Computed values

[rev-vdW-DF2] Pd4Au3Sn (No. 139), (100) face, d_slab = 4.2 Å (remark: doubtful: it includes the strain energy of another functional's geometry): surface energy γ = 1.4 J m-2
[PET-OMat-S (machine-learned potential)] Ta5Ru (No. 123), (110) face, d_slab = 9.1 Å: surface energy γ = 2.4 J m-2
[MACE-MPA-0 (machine-learned potential)] Zn4SSe2Te (No. 160), (11-20) face, d_slab = 4.0 Å: surface energy γ = 0.2 J m-2
[r2SCAN+SOC] ScNi4As2 (No. 136), (001) face, d_slab = 9.3 Å (remark: doubtful: it includes the strain energy of another functional's geometry): surface energy γ = 1.7 J m-2
[DFT-r2SCAN] In3Ga2P5 (No. 5), (100) face, d_slab = 9.0 Å: surface energy γ = 1.2 J m-2
[DFT-PBEsol] tetragonal GeO2, (100) face, d_slab = 11.1 Å: surface energy γ = 1.1 J m-2
[DFT-HSE06] Ag, (311) face, d_slab = 8.6 Å (remark: doubtful: it includes the strain energy of another functional's geometry): surface energy γ = 0.9 J m-2 [experiment: Ag (Fm-3m): mean surface energy = 1.12 J/m² (solid at melting point)]
[HSE12s] CsGeBiBr6 (P312), (11-20) surface, 3.6 Å film (remark: doubtful: it includes the strain energy of another functional's geometry): surface energy γ = 0.1 J m-2
[rev-vdW-DF2] BaMgZn2Ga2 (P-3m1), (11-20) surface, 4.4 Å film (remark: doubtful: it includes the strain energy of another functional's geometry): surface energy γ = 0.7 J m-2
[DFT-PBEsol] Ti4Co3Pd (No. 166), (11-20) face, d_slab = 8.5 Å: surface energy γ = 1.8 J m-2
[HSE12s] ZnSb2 (P43212), (001) surface, 10.5 Å film (remark: doubtful: it includes the strain energy of another functional's geometry): surface energy γ = 0.3 J m-2
[DFT-HSE06] CaCoNiGe2 (I-4m2), (100) surface, 7.9 Å film (remark: doubtful: it includes the strain energy of another functional's geometry): surface energy γ = 1.3 J m-2
[DFT-r2SCAN] Fe4PtNi3 (No. 160), (11-20) face, d_slab = 6.4 Å: surface energy γ = 2.1 J m-2
[PET-MAD-S 1.6 (machine-learned potential)] MgHf4Zn5 (P4/mmm), (110) surface, 4.6 Å film: surface energy γ = 1.7 J m-2
[r2SCAN+SOC] PtAuGa2 (No. 26), (110) face, d_slab = 9.3 Å (remark: doubtful: it includes the strain energy of another functional's geometry): surface energy γ = 1.0 J m-2
[DFT-r2SCAN] Nb3In (No. 123), (110) face, d_slab = 4.8 Å: surface energy γ = 1.8 J m-2
[MACE-MPA-0 (machine-learned potential)] Mg6AuZn (No. 139), (100) face, d_slab = 11.4 Å: surface energy γ = 0.7 J m-2
[DFT-PBEsol] TiVRuSn (No. 216), (110) face, d_slab = 8.9 Å: surface energy γ = 2.0 J m-2
[DFT-r2SCAN] ScAlGe (Cmcm), (010) surface, 4.9 Å film: surface energy γ = 1.3 J m-2
[PET-MAD-S 1.6 (machine-learned potential)] CaPtSiGe2 (No. 107), (100) face, d_slab = 8.7 Å: surface energy γ = 0.9 J m-2
[r2SCAN+D3(BJ)] tetragonal GeP, (110) face, d_slab = 10.0 Å: surface energy γ = 0.8 J m-2
[MACE-MPA-0 (machine-learned potential)] HfZrMoZn (No. 99), (110) face, d_slab = 4.8 Å: surface energy γ = 1.7 J m-2
[DFT-r2SCAN] GaAlPSb (Cm), (010) surface, 8.2 Å film: surface energy γ = 0.6 J m-2
[DFT-HSE06] Ti2Ni (No. 140), (100) face, d_slab = 11.9 Å (remark: doubtful: it includes the strain energy of another functional's geometry): surface energy γ = 2.2 J m-2
[PBEsol+D3(BJ)] B3N2As (No. 119), (100) face, d_slab = 7.1 Å (remark: doubtful: it includes the strain energy of another functional's geometry): surface energy γ = 1.2 J m-2
[DFT-HSE06] MgTi4N5 (No. 71), (001) face, d_slab = 7.5 Å (remark: doubtful: it includes the strain energy of another functional's geometry): surface energy γ = 3.3 J m-2
[DFT-r2SCAN] ZrNb2C2 (No. 71), (100) face, d_slab = 8.1 Å: surface energy γ = 3.3 J m-2
[SevenNet-l3i5 (machine-learned potential)] Heusler TiPd2Al, (110) face, d_slab = 10.9 Å: surface energy γ = 1.3 J m-2
[r2SCAN+D3(BJ)] Rh2O3(II)-type Ga2O3, (100) face, d_slab = 14.7 Å (remark: doubtful: the cell isn't fully relaxed): surface energy γ = 1.6 J m-2
[PET-OMAD-S (machine-learned potential)] post-perovskite CaSnO3, (110) face, d_slab = 6.0 Å: surface energy γ = 1.3 J m-2
[HSE12] Zn3Se2Te (No. 9), (010) face, d_slab = 12.3 Å (remark: doubtful: it includes the strain energy of another functional's geometry): surface energy γ = 0.3 J m-2
[HSE12s] RhPt2B (No. 59), (100) face, d_slab = 5.6 Å (remark: doubtful: it includes the strain energy of another functional's geometry): surface energy γ = 1.9 J m-2